DFT results

| formula | symmetry | functional | result |
|---|---|---|---|
| MnIn$_2$SnO$_6$ | R3 | r2SCAN+U | m$_e$* (DOS) 0.24 m₀; effective conduction band density of states (300 K) 2.9e+18 per cm³; ΔE to next CB (same spin) 3.27 eV; hole effective mass 5.4 m₀; density-of-states mass m$_d$* for holes 6.4 m₀; N$_V$ (300 K) 4e+20 per cm³ |
| Ba$_2$VO$_3$(PO$_4$) | Cm | DFT-r2SCAN | m$_e$* (DOS) 9.0 m₀; effective conduction band density of states (300 K) 6.8e+20 per cm³; splitting between the lowest and second-lowest conduction bands 0.01 eV; hole effective mass 15 m₀; density-of-states mass m$_d$* for holes 13 m₀; N$_V$ (300 K) 1.2e+21 per cm³ |
| GdY$_3$Fe$_4$O$_{12}$ | Pm | r2SCAN+U | m$_e$* (DOS) 3.4 m₀; effective conduction band density of states (300 K) 1.6e+20 per cm³; ΔE to next CB (same spin) 0.01 eV; energy offset to the CBM of the other spin channel 0.01 eV; hole effective mass 2.6 m₀; density-of-states mass m$_d$* for holes 2.9 m₀ |
| Na$_2$MgB$_4$N$_4$H$_{20}$ | I4$_1$/a | DFT-r2SCAN | m$_e$* (DOS) 1.3 m₀; effective conduction band density of states (300 K) 3.6e+19 per cm³; splitting between the lowest and second-lowest conduction bands 0.71 eV; hole effective mass 7.0 m₀; density-of-states mass m$_d$* for holes 15 m₀; N$_V$ (300 K) 1.4e+21 per cm³ |
| CeHf3O8 | P-1 | DFT-r2SCAN | m$_e$* (DOS) 39 m₀; effective conduction band density of states (300 K) 6.2e+21 per cm³; splitting between the lowest and second-lowest conduction bands 0.00 eV; hole effective mass 3.9 m₀; density-of-states mass m$_d$* for holes 6.8 m₀; N$_V$ (300 K) 4.5e+20 per cm³ |
| C$_{16}$H$_{16}$ClNO$_3$S | P2$_1$ | r2SCAN+rVV10 | m$_e$* (DOS) 13 m₀; effective conduction band density of states (300 K) 1.1e+21 per cm³; splitting between the lowest and second-lowest conduction bands 0.00 eV; hole effective mass 13 m₀; density-of-states mass m$_d$* for holes 10 m₀; N$_V$ (300 K) 7.9e+20 per cm³ |
| Na$_2$GeBr$_4$ | Pbam | r2SCAN+rVV10 | m$_e$* (DOS) 1.2 m₀; effective conduction band density of states (300 K) 3.4e+19 per cm³; splitting between the lowest and second-lowest conduction bands 0.00 eV; hole effective mass 1.6 m₀; density-of-states mass m$_d$* for holes 5.1 m₀; N$_V$ (300 K) 2.9e+20 per cm³ |
| KCuTiSe$_3$ | P2$_1$/m | DFT-r2SCAN | m$_e$* (DOS) 1.9 m₀; effective conduction band density of states (300 K) 6.6e+19 per cm³; splitting between the lowest and second-lowest conduction bands 0.04 eV; hole effective mass 0.81 m₀; density-of-states mass m$_d$* for holes 1.7 m₀; N$_V$ (300 K) 5.7e+19 per cm³ |
| SrPdIrO$_6$ | P$\bar{3}$1c | DFT-r2SCAN | m$_e$* (DOS) 16 m₀; effective conduction band density of states (300 K) 1.6e+21 per cm³; ΔE to next CB (same spin) 0.13 eV; hole effective mass 4.0 m₀; density-of-states mass m$_d$* for holes 9.6 m₀; N$_V$ (300 K) 7.4e+20 per cm³ |
| Tc$_2$O$_5$F$_4$ | P2$_1$/c | r2SCAN+rVV10 | m$_e$* (DOS) 14 m₀; effective conduction band density of states (300 K) 1.3e+21 per cm³; splitting between the lowest and second-lowest conduction bands 0.00 eV; density-of-states mass m$_d$* for holes 22 m₀; N$_V$ (300 K) 2.5e+21 per cm³; ΔE(VB1–VB2) 0.00 eV |
| RbCaBr$_2$F | P4/mmm | r2SCAN+rVV10 | m$_e$* (DOS) 0.37 m₀; effective conduction band density of states (300 K) 5.7e+18 per cm³; splitting between the lowest and second-lowest conduction bands 0.33 eV; hole effective mass 1.8 m₀; density-of-states mass m$_d$* for holes 2.8 m₀; N$_V$ (300 K) 1.2e+20 per cm³ |
| Rb$_3$Cd$_2$MnBr$_9$ | P$\bar{3}$m1 | r2SCAN+U+rVV10 | m$_e$* (DOS) 0.23 m₀; effective conduction band density of states (300 K) 2.8e+18 per cm³; ΔE to next CB (same spin) 1.70 eV; hole effective mass 0.66 m₀; density-of-states mass m$_d$* for holes 1.4 m₀; N$_V$ (300 K) 4.2e+19 per cm³ |
| CeAmZr$_2$O$_7$ | Imma | r2SCAN+U | m$_e$* (DOS) 9.7 m₀; effective conduction band density of states (300 K) 7.5e+20 per cm³; ΔE to next CB (same spin) 0.00 eV; energy offset to the CBM of the other spin channel 1.33 eV; hole effective mass 23 m₀; density-of-states mass m$_d$* for holes 10 m₀ |
| KMoO(P$_2$O$_7$) | P2$_1$/c | r2SCAN+U | m$_e$* (DOS) 14 m₀; effective conduction band density of states (300 K) 1.3e+21 per cm³; ΔE to next CB (same spin) 0.00 eV; hole effective mass 7.2 m₀; density-of-states mass m$_d$* for holes 12 m₀; N$_V$ (300 K) 1e+21 per cm³ |
| BaCdS$_2$ | Pnma | r2SCAN+rVV10 | m$_e$* (DOS) 0.34 m₀; effective conduction band density of states (300 K) 4.9e+18 per cm³; splitting between the lowest and second-lowest conduction bands 0.24 eV; hole effective mass 0.98 m₀; density-of-states mass m$_d$* for holes 1.9 m₀; N$_V$ (300 K) 6.7e+19 per cm³ |
| SrLaMo$_2$O$_8$ | I$\bar{4}$ | r2SCAN+U | m$_e$* (DOS) 5.7 m₀; effective conduction band density of states (300 K) 3.4e+20 per cm³; ΔE to next CB (same spin) 0.01 eV; density-of-states mass m$_d$* for holes 20 m₀; N$_V$ (300 K) 2.2e+21 per cm³; valence-band separation E$_{v1}$ − E$_{v2}$ within the VBM spin channel 2.63 eV |
| RbUTeSe | R3m | r2SCAN+rVV10 | m$_e$* (DOS) 0.85 m₀; effective conduction band density of states (300 K) 2e+19 per cm³; ΔE to next CB (same spin) 0.79 eV; energy offset to the CBM of the other spin channel 0.49 eV; hole effective mass 1.8 m₀; density-of-states mass m$_d$* for holes 5.0 m₀ |
| quadruple perovskite LaCu$_3$Cr$_4$O$_{12}$ | - | r2SCAN+U | m$_e$* (DOS) 6.5 m₀; effective conduction band density of states (300 K) 4.2e+20 per cm³; ΔE to next CB (same spin) 0.00 eV; hole effective mass 3.2 m₀; density-of-states mass m$_d$* for holes 5.9 m₀; N$_V$ (300 K) 3.6e+20 per cm³ |
| Ca$_3$Pm$_2$UN$_6$ | C2/m | DFT-r2SCAN | m$_e$* (DOS) 5.3 m₀; effective conduction band density of states (300 K) 3.1e+20 per cm³; splitting between the lowest and second-lowest conduction bands 0.24 eV; hole effective mass 3.9 m₀; density-of-states mass m$_d$* for holes 7.4 m₀; N$_V$ (300 K) 5.1e+20 per cm³ |
| NaGdO$_2$ | I4$_1$/amd | DFT-r2SCAN | m$_e$* (DOS) 0.45 m₀; effective conduction band density of states (300 K) 7.6e+18 per cm³; ΔE to next CB (same spin) 0.18 eV; hole effective mass 1.4 m₀; density-of-states mass m$_d$* for holes 8.1 m₀; N$_V$ (300 K) 5.8e+20 per cm³ |
| SrThAs$_2$ | R$\bar{3}$m | r2SCAN+rVV10 | m$_e$* (DOS) 0.83 m₀; effective conduction band density of states (300 K) 1.9e+19 per cm³; splitting between the lowest and second-lowest conduction bands 1.78 eV; hole effective mass 0.54 m₀; density-of-states mass m$_d$* for holes 0.91 m₀; N$_V$ (300 K) 2.2e+19 per cm³ |
| BaAgCuSe$_2$ | Cmme | r2SCAN+rVV10 | m$_e$* (DOS) 1.1 m₀; effective conduction band density of states (300 K) 3e+19 per cm³; splitting between the lowest and second-lowest conduction bands 0.15 eV; hole effective mass 0.62 m₀; density-of-states mass m$_d$* for holes 0.69 m₀; N$_V$ (300 K) 1.4e+19 per cm³ |
| LaMg$_3$Sb$_3$ | R$\bar{3}$ | r2SCAN+rVV10 | m$_e$* (DOS) 3.0 m₀; effective conduction band density of states (300 K) 1.3e+20 per cm³; splitting between the lowest and second-lowest conduction bands 0.17 eV; hole effective mass 0.37 m₀; density-of-states mass m$_d$* for holes 0.48 m₀; N$_V$ (300 K) 8.3e+18 per cm³ |
| CsKTl$_2$F$_4$ | P2/m | DFT-r2SCAN | m$_e$* (DOS) 0.71 m₀; effective conduction band density of states (300 K) 1.5e+19 per cm³; splitting between the lowest and second-lowest conduction bands 0.63 eV; hole effective mass 2.9 m₀; density-of-states mass m$_d$* for holes 4.2 m₀; N$_V$ (300 K) 2.2e+20 per cm³ |
| MgTe | R-3m | r2SCAN+rVV10 | m$_e$* (DOS) 3.0 m₀; effective conduction band density of states (300 K) 1.3e+20 per cm³; splitting between the lowest and second-lowest conduction bands 0.32 eV; hole effective mass 0.76 m₀; density-of-states mass m$_d$* for holes 3.8 m₀; N$_V$ (300 K) 1.8e+20 per cm³ |
| AgGaS$_2$ | Pmn2$_1$ | DFT-r2SCAN | m$_e$* (DOS) 0.14 m₀; effective conduction band density of states (300 K) 1.4e+18 per cm³; splitting between the lowest and second-lowest conduction bands 0.97 eV; hole effective mass 0.86 m₀; density-of-states mass m$_d$* for holes 1.2 m₀; N$_V$ (300 K) 3.4e+19 per cm³ |
| KNa$_3$Br$_4$ | Cmmm | r2SCAN+rVV10 | m$_e$* (DOS) 0.35 m₀; effective conduction band density of states (300 K) 5.1e+18 per cm³; splitting between the lowest and second-lowest conduction bands 1.78 eV; hole effective mass 2.9 m₀; density-of-states mass m$_d$* for holes 4.7 m₀; N$_V$ (300 K) 2.6e+20 per cm³ |
| Sb$_4$O$_7$ | P$\bar{1}$ | DFT-r2SCAN | m$_e$* (DOS) 1.5 m₀; effective conduction band density of states (300 K) 4.5e+19 per cm³; splitting between the lowest and second-lowest conduction bands 0.32 eV; hole effective mass 2.6 m₀; density-of-states mass m$_d$* for holes 2.9 m₀; N$_V$ (300 K) 1.3e+20 per cm³ |
| K$_3$MnCl$_7$ | P4/mbm | r2SCAN+U+rVV10 | m$_e$* (DOS) 18 m₀; effective conduction band density of states (300 K) 1.9e+21 per cm³; ΔE to next CB (same spin) 0.00 eV; hole effective mass 6.8 m₀; density-of-states mass m$_d$* for holes 16 m₀; N$_V$ (300 K) 1.6e+21 per cm³ |
| antifluorite Li$_5$FeO$_4$ | - | r2SCAN+U | m$_e$* (DOS) 40 m₀; effective conduction band density of states (300 K) 6.3e+21 per cm³; ΔE to next CB (same spin) 0.00 eV; hole effective mass 6.8 m₀; density-of-states mass m$_d$* for holes 6.2 m₀; N$_V$ (300 K) 3.8e+20 per cm³ |
| CaPdSeO$_6$ | P312 | DFT-r2SCAN | m$_e$* (DOS) 5.8 m₀; effective conduction band density of states (300 K) 3.5e+20 per cm³; splitting between the lowest and second-lowest conduction bands 0.32 eV; hole effective mass 5.3 m₀; density-of-states mass m$_d$* for holes 7.9 m₀; N$_V$ (300 K) 5.6e+20 per cm³ |
| AgGaGe2O6 | C2/c | DFT-r2SCAN | m$_e$* (DOS) 0.36 m₀; effective conduction band density of states (300 K) 5.4e+18 per cm³; splitting between the lowest and second-lowest conduction bands 2.62 eV; hole effective mass 7.1 m₀; density-of-states mass m$_d$* for holes 7.0 m₀; N$_V$ (300 K) 4.6e+20 per cm³ |